DFT results

MoRh2O6 (P4_2/mnm) by DFT-r2SCAN => highest Γ-point phonon frequency without LO–TO splitting 769 cm^-1